Simulation summary

Within HSE06 (partly with r²SCAN force constants) + T-matrix and Boltzmann transport, substitutional tantalum on the carbon site (Ta_{C}) in 4H-SiC (4H structure, Ta displaced from the quasi-cubic C site on relaxation, defect charge +2, 1 unpaired spin, no electron-phonon scattering, orientational average) (remark: the same calculation in r2SCAN missed its lab check on dopants that give free carriers; the defect's scattering is probably a little low; leaves out scattering by the defect's spin or reorientation; from a small supercell, whose images affect the defect strongly) is found to have a lattice thermal conductivity at 300 K (1e17 defects/cm³) of 464 W/(m K), a lattice thermal conductivity at 300 K (1e18 defects/cm³) of 415 W/(m K), a lattice thermal conductivity at 300 K (1e19 defects/cm³) of 265 W/(m K) and a lattice thermal conductivity at 300 K (1e20 defects/cm³) of 97.7 W/(m K).
The recoil ejection of C from the surface of diamond(111), with one H on each top C atom (kick along the outward normal to the C atom, which has 4 C-C bonds to the surface and lies 1.59 Å below the highest atom, 0.88 nm² cell at 0 K) was studied in DFT-r2SCAN (remark: this method missed its lab check on differences between elements' cohesive energies), where its frozen-atom removal energy (to take neutral C far away with every atom frozen) equals 15.20 eV.
Within DFT-HSE06, Lu on Hf's site next to W on Hf's site in monoclinic HfO2 (P21/c) (charge -1, spin 1, about C1 symmetry, nucleus: Hf with 7 O at 2.05 to 2.25 Å, 3.41 Å from the atom with the most spin) is found to have a net spin on the atom (in its Voronoi cell) of 0.004 electrons and a net d spin on the atom (in its PAW sphere) of 0.003 electrons.
Substitutional platinum on the gallium site (Pt_{Ga}) in GaSb (gallium antimonide) was studied in DFT-HSE06 (remark: an unsure finite-size correction; spin-orbit coupling matters here, and is left out; less sure for a partly filled d or f shell), where its transition level above valence band (0/-1) equals 0.33 eV and its transition level below conduction band (0/-1) equals 0.55 eV.
Within PW6B95-D3(BJ) on a saddle from the learned potential OrbMol-v2, the gas-phase ligand exchange RuF5 + SiH2I2 → RuF4I + SiH2FI (remark: not checked against measurements; DFT didn't confirm this saddle) is found to have a transition-state electronic energy relative to the separated reactants (quartet path, step 2 of 3) of -92.9 kJ/mol.
Within HISS, interstitial O near the interface of amorphous Al2O3 on β-Ga2O3(-201) (0.7 Å into the β-Ga2O3 from interface 1, bonded to 3 Ga at charge +1, bonded to 3 Ga at charge -2) (remark: one site in one model; a metastable level in HSE06; not converged with the cell's size; its depth differs with its charge; the same calculation in HSE06 missed its lab check) is found to have a transition level above valence band of β-Ga2O3 (-1/-2) of 3.45 eV.
Within ωB97M-V/SMD//B3LYP-D4, the aqueous cleavage of the Si-O bond of Si-OH at a corner of the cage Si4O6, whose other corners bear H (a cluster model of SiO2) by OH⁻ (plus 3 explicit H2O, etchant conc. 1 M, proceeding associatively) (remark: this method missed its lab check; the change with temperature is unreliable) is found to have a Gibbs energy barrier at 80 °C (largest rise from the reactants or any minimum reached first) of 65.2 kJ/mol and a log10 of the Eyring rate per bond in s⁻¹ (80 °C, 1 mol/L of etchant) of 3.2.
Within harmonic transition-state theory on r²SCAN+rVV10//rev-vdW-DF2, the step MoO₂Br₂* + SiI₃* → MoO₂Br* + SiBrI₃* on the Si-terminated (101̄1) facet of hexagonal MoSi₂ (remark: the same calculation in rev-vdW-DF2 missed its lab check on barriers; the surface itself rearranges; close to its periodic image, so may depend on the cell's size; further bonds break past the saddle) is found to have a log10 of the backward rate constant in s⁻¹ (300 °C, per site at unit coverages) of 10.3.